DFT results

| Crystal | Case | Method | Remark | Result |
|---|---|---|---|---|
| reaction MoO2(acac)2* → MoO2(CH3C(O)CC(CH3)O)(acac)* + H* on Mo(110) precovered with 1.1 acac per nm² | 1.75 nm² cell, acac: acetylacetonate | optB88-vdW//rev-vdW-DF2 | the same calculation in rev-vdW-DF2 missed its lab check on clean surfaces' barriers; the barrier may be far too high, as the path may not begin at the reactant's lowest pose; the search may have missed a lower arrangement of the layer | E_a,app (from the gas-phase reactant) -5.32 eV |
| N₂H₄* → NH₂NH* + H* on Rh(111) already carrying 9.9 × 10¹⁴ CO/cm² | surface cell area 1.01 nm² | optB88-vdW//rev-vdW-DF2 | the same calculation in rev-vdW-DF2 missed its lab check on clean surfaces' barriers; any barrier to entering the layer is left out | E_a,app (from the gas-phase reactant) -0.43 eV |
| the reaction Ir(hfac)(CO)2* → Ir(hfac)(CO)* + CO* on Ir(211) precovered with 7.7 CO per nm² | 1.82 nm² cell, hfac: hexafluoroacetylacetonate | optB88-vdW//rev-vdW-DF2 | the same calculation in rev-vdW-DF2 missed its lab check on clean surfaces' barriers | E_a,app (from the gas-phase reactant) -1.21 eV; E_TS(covered) − E_TS(clean), both relative to the gas phase 2.90 eV |
| the reaction Ru(CH2CHCH2)2(cod)* → Ru(cyclo[CCH2CH2CHCHCH2CH2CH])(CH2CHCH2)2* + H* on Ru(0001) precovered with 7.5 CO per nm² | 1.59 nm² cell, cod: 1,5-cyclooctadiene | RPBE//rev-vdW-DF2 | the barrier may be too high, as the path starts above the reactants' lowest state; any barrier to entering the layer is left out | E_a,app (from the gas-phase reactant) 4.10 eV |